compound	symmetry	case	theory	remark	result
Pt$_5$PdB$_2$	No. 71	constrained to the PdNi$_5$B$_2$ lattice	DFT (r2SCAN)	-	Θ$_D$ (elastic) 391.1 K
ordered Cd$_{0.5}$Hg$_{0.5}$S$_{0.5}$Te$_{0.5}$	No. 156	biaxially strained by +1.5% in the (11$\bar{2}$0) plane, cell otherwise fixed	DFT (PBEsol)	without LO-TO splitting	top zone-centre optical mode 229 cm⁻¹
Mn8Sn	I4/mmm	-1% uniaxial strain along [001]	r2SCAN+SOC	-	electronic density of states near the Fermi level (within about 0.2 eV) 0.999 states/eV per atom
naphthalene (C$_{10}$H$_8$)	-	at p = 1.5 GPa	HSE06+BSE	-	lowest direct exciton binding energy 1.103 eV; lowest optically allowed excitonic transition energy 3.221 eV; refractive index at λ = 589 nm from the Bethe–Salpeter equation 2.047